Computed values

When the gas-phase dissociative electron attachment e⁻ + HfCp2H2 → HfCpH2⁻ + Cp is calculated with ωB97M-V//ωB97X-D3(BJ) (remark: not checked against measurements; a ground state's spin is unsure), the thermochemical onset at 0 K is 4.54 eV.
When the process HfH$_{2}$Cl$_{2}$(g) + e⁻ → HfHCl$_{2}$(g) + H⁺(g) + 2e⁻ is calculated with B2GP-PLYP-D3(BJ)//ωB97X-D3(BJ) (remark: not checked against measurements), the thermochemical onset at 0 K is 16.81 eV.
We ran B2GP-PLYP-D3(BJ)//ωB97X-D3(BJ) on dissociative electron ionisation of isolated BF$_{2}$(OH) (products: BF$_{2}$, OH⁺, 2 e⁻) (remark: not checked against measurements) and found that its thermochemical onset at 0 K is 19.30 eV.
When dissociative electron ionisation of isolated As(SH)$_{3}$ (products: As(SH)$_{2}$, SH⁺, 2 e⁻) is calculated with B2GP-PLYP-D3(BJ)//ωB97X-D3(BJ) (remark: not checked against measurements), the thermochemical onset at 0 K is 12.71 eV.
When GaH⁻ formation through loss of neutral H$_{2}$O in DEA to gaseous GaH(OH$_{2}$) is calculated with PBE0-D3(BJ)//ωB97X-D3(BJ) (remark: not checked against measurements), the thermochemical onset at 0 K is 0.07 eV.
When the gas-phase dissociative electron attachment e⁻ + Rh(EtCp)(CO)2 → Rh(CO)2 + EtCp⁻ is calculated with ωB97M-V//ωB97X-D3(BJ) (remark: not checked against measurements), the thermochemical onset at 0 K is 2.07 eV.
When the electron-induced dipolar dissociation of gaseous CrOF into O⁻ and CrF⁺ is calculated with B2GP-PLYP-D3(BJ)//ωB97X-D3(BJ) (remark: not checked against measurements; spin-contaminated), the thermochemical onset at 0 K is 11.41 eV.
When the gas-phase dissociative ionization e⁻ + SiHMe(OEt) → SiH(OEt) + CH3⁺ + 2 e⁻ is calculated with CCSD(T)//ωB97X-D3(BJ) (remark: not checked against measurements), the thermochemical onset at 0 K is 12.00 eV.
We ran PBE0-D3(BJ)//ωB97X-D3(BJ) on the gas-phase dissociative ionization e⁻ + SeOF2 → SeOF⁺ + F + 2 e⁻ (remark: not checked against measurements) and found that its thermochemical onset at 0 K is 13.59 eV.
We ran PBE0-D3(BJ)//ωB97X-D3(BJ) on the gas-phase dissociative ionization e⁻ + AlH(NMe3) → AlH⁺ + NMe3 + 2 e⁻ (remark: not checked against measurements) and found that its thermochemical onset at 0 K is 8.88 eV.
When the gas-phase dissociative electron attachment e⁻ + Ni(CNMe) → Ni⁻ + CNMe (CNMe: methyl isocyanide) is calculated with ωB97M-V//ωB97X-D3(BJ) (remark: not checked against measurements; unsure, as CCSD(T) disagrees; the double hybrid and the other functionals disagree), the thermochemical onset at 0 K is 0.17 eV.
When the gas-phase dissociative electron attachment e⁻ + Ir(iPr-amd) → Ir⁻ + iPr-amd (iPr-amd: N,N'-diisopropylacetamidinato) is calculated with ωB97M-V//ωB97X-D3(BJ) (remark: not checked against measurements), the thermochemical onset at 0 K is 1.70 eV.